Crystal, System, Theory, Remark, Binding energy (positive if bound) relative to interstitial H 6.8 Å into the Si (Fermi level at the VBM of Si0.75Ge0.25) [eV], Binding energy (positive if bound) relative to interstitial H 6.8 Å into the Si (Fermi level at mid-gap of Si0.75Ge0.25) [eV], Binding energy (positive if bound) relative to interstitial H 6.8 Å into the Si (Fermi level at the CBM of Si0.75Ge0.25) [eV]
N on Si's site with added H near the interface of pseudomorphic Si0.75Ge0.25 on Si(001), "z = 3.7 Å into Si, with z = 0 at interface 1", DFT-r2SCAN, one site in one model; not checked against measurements, 1.92, 2.20, 1.79